First-principles data

## tetragonal Ni<sub>12</sub>SnGe<sub>3</sub> [P4/mmm]
r²SCAN results
remark: metallic, and in good metals electrons carry most of the heat
bulk over shear modulus: 2.17
longitudinal sound speed: 5.93 km/s
transverse sound speed: 3.17 km/s
mean sound speed: 3.54 km/s
Debye temperature: 468 K
minimum lattice thermal conductivity: 1.3 W/(m K)